Calculated properties

formula; symmetry; system; theory; remark; enthalpy of formation [eV atom⁻¹]
Pt4CuAuIn2; P4/nmm; periodic 2/2 multilayer; SevenNet-l3i5 (machine-learned potential); -; -0.36
SrCaIr2; Pmc21; -; r2SCAN; -; -0.36
CuCo2Sn; P4/mmm; -; PBEsol; -; 0.09
Cs2Pb2AsP; R3m; periodic 2/2 multilayer; LAK; -; -0.43
ScCuSi; P63/mmc; -; PBEsol; -; -0.68
Sc4AuCuAgCd; R-3m; 2 + 2 superlattice; SevenNet-0 (machine-learned potential); -; -0.44
Y2NiRh; Pmma; periodic 1/1 multilayer; r²SCAN+rVV10; -; -0.52
Ni2AgPb; I4/mmm; -; r2SCAN; -; 0.22
MoWCr10; Pmma; 2 + 2 superlattice; r2SCAN; doubtful: a missing or small moment may come from starting with too little spin, or none; 0.29
PtSi2; Fm-3m; -; RPA@r²SCAN; -; -0.34
antiperovskite Ba3SnO; Pm-3m; -; r2SCAN; -; -1.64
LiAuS; Cmcm; -; r2SCAN; -; -0.78